Calculated properties

Calculations on the thallium gallium phosphide TlGa2P3 [No. 119] with PBEsol+D3(BJ) (remark: doubtful: it includes the strain energy of another functional's geometry) yield a ΔHf of -0.11 eV atom⁻¹.

With DFT-PBE, we obtain for cubic K2PtBr6 [No. 225] (+1.2% shear strain between [110] and [001]) (remark: doubtful) a hole effective mass (harmonic mean over directions) of 1.222 m0.